Calculated properties

GaAlGeO₅ (Pnma, orthorhombic) by HSE06 hybrid DFT → theoretical smallest direct band-gap energy Eg,dir 4.26 eV, theoretical Eg^SOC 4.24 eV, density 5.03 g/cm3, signed distance to the hull of all other phases (positive above) 84 meV/atom
Mg₃Ge₃V₂O₁₂ (C2/c, monoclinic) by r2SCAN+U → theoretical smallest direct band-gap energy Eg,dir 1.61 eV
BeAlVO₄ (Pnma, orthorhombic) by HSE06 hybrid DFT → theoretical smallest direct band-gap energy Eg,dir 3.17 eV
Be4AsPI2 (I-42m) by r2SCAN+rVV10 → theoretical smallest direct band-gap energy Eg,dir 2.37 eV
Bi₃Ge₅BTeO₁₈ (P1, triclinic) by r2SCANh → theoretical smallest direct band-gap energy Eg,dir 4.28 eV, density 5.98 g/cm3, signed distance to the hull of all other phases (positive above) 62 meV/atom
SrCaCdF₆ (P3̄m1, trigonal) by HSE06 hybrid DFT → theoretical smallest direct band-gap energy Eg,dir 6.50 eV, theoretical Eg^SOC 6.00 eV
BiSb₂AsO₆ (P1̄, triclinic) by HSE06 hybrid DFT → theoretical smallest direct band-gap energy Eg,dir 3.47 eV
Cu₂CdSiTe₂S₂ (C2, monoclinic) by r2SCANh → theoretical smallest direct band-gap energy Eg,dir 1.62 eV, theoretical Eg^SOC 1.57 eV, density 5.25 g/cm3, signed distance to the hull of all other phases (positive above) 49 meV/atom
InAlAs2 (Pca21) by HSE06 hybrid DFT → theoretical smallest direct band-gap energy Eg,dir 1.60 eV, theoretical Eg^SOC 1.49 eV
YInN₂ (Pna2₁, orthorhombic) by HSE06 hybrid DFT → theoretical smallest direct band-gap energy Eg,dir 2.78 eV, theoretical Eg^SOC 2.59 eV, density 5.80 g/cm3, signed distance to the hull of all other phases (positive above) 152 meV/atom
MgGa2O4 (P2/c) by HSE06 hybrid DFT → theoretical smallest direct band-gap energy Eg,dir 4.71 eV, theoretical Eg^SOC 4.66 eV, density 5.35 g/cm3, signed distance to the hull of all other phases (positive above) -39 meV/atom [measured: MgGa2O4 (inverse spinel, Fd-3m): density 5.33 g/cm³]
YSc₃O₆ (Ia3̄, cubic) by HSE06 hybrid DFT → theoretical smallest direct band-gap energy Eg,dir 5.47 eV
ThHf₅N₈ (P4₃32, cubic) by HSE06 hybrid DFT → theoretical smallest direct band-gap energy Eg,dir 1.99 eV, theoretical Eg^SOC 1.92 eV
Be₃GePN₅ (C2, monoclinic) by HSE06 hybrid DFT → theoretical smallest direct band-gap energy Eg,dir 4.83 eV, theoretical Eg^SOC 4.68 eV
Li₃TaTe₄ (P4̄3m, cubic) by HSE06 hybrid DFT → theoretical smallest direct band-gap energy Eg,dir 2.75 eV
AlSi₁₂C₁₂NH (P3̄m1, trigonal) by HSE06 hybrid DFT → theoretical smallest direct band-gap energy Eg,dir 2.94 eV
HgZn3Si21P3 (P-3m1) by HSE06 hybrid DFT → theoretical smallest direct band-gap energy Eg,dir 1.37 eV
CaCdSe2 (R-3m) by HSE06 hybrid DFT → theoretical smallest direct band-gap energy Eg,dir 2.72 eV, theoretical Eg^SOC 2.47 eV
SmRhO3 (P21/m) by HSE06 hybrid DFT (remark: 4f levels left out) → theoretical smallest direct band-gap energy Eg,dir 2.58 eV, theoretical Eg^SOC 2.56 eV
LiGdAg3Ir3(SO4)8 (P-1) by HSE06 hybrid DFT → theoretical smallest direct band-gap energy Eg,dir 3.63 eV
LiYHf₅Zr₁₀O₃₀ (P1, triclinic) by r2SCAN meta-GGA → theoretical smallest direct band-gap energy Eg,dir 1.32 eV
Cd₅H₂F₁₂ (C2/m, monoclinic) by HSE06+D3 → theoretical smallest direct band-gap energy Eg,dir 5.82 eV, theoretical Eg^SOC 5.45 eV, density 5.46 g/cm3, signed distance to the hull of all other phases (positive above) 37 meV/atom
BiInO3 (Pnma) by HSE06 hybrid DFT → theoretical smallest direct band-gap energy Eg,dir 3.26 eV
CaLaAsTe (R3m, rhombohedral) by HSE06 hybrid DFT → theoretical smallest direct band-gap energy Eg,dir 1.94 eV, theoretical Eg^SOC 1.06 eV
CsInBr₃ (P2₁/c, monoclinic) by HSE06+D3 → theoretical smallest direct band-gap energy Eg,dir 2.08 eV, theoretical Eg^SOC 1.42 eV, density 4.44 g/cm3, signed distance to the hull of all other phases (positive above) 26 meV/atom
SnSb₂O₆(OH)₂ (C2/m, monoclinic) by HSE06 hybrid DFT → theoretical smallest direct band-gap energy Eg,dir 2.46 eV
NaLaCuWO₆ (P2₁/m, monoclinic) by HSE06 hybrid DFT → theoretical smallest direct band-gap energy Eg,dir 3.72 eV, density 6.90 g/cm3
Li₂MgGe (F4̄3m, cubic) by r2SCAN meta-GGA → theoretical smallest direct band-gap energy Eg,dir 1.75 eV
Gd₂TiO₅ (P2₁/c, monoclinic) by HSE06 hybrid DFT → theoretical smallest direct band-gap energy Eg,dir 5.73 eV, density 6.35 g/cm3, signed distance to the hull of all other phases (positive above) 44 meV/atom
CaPdO₂ (P4/mmm, tetragonal) by HSE06 hybrid DFT → theoretical smallest direct band-gap energy Eg,dir 1.46 eV
YIrO₃ (Pnma, orthorhombic) by HSE06 hybrid DFT → theoretical smallest direct band-gap energy Eg,dir 2.80 eV, theoretical Eg^SOC 2.66 eV, density 9.55 g/cm3, signed distance to the hull of all other phases (positive above) 51 meV/atom
K3SbSe3 (P213) by HSE06 hybrid DFT → theoretical smallest direct band-gap energy Eg,dir 3.14 eV, theoretical Eg^SOC 3.00 eV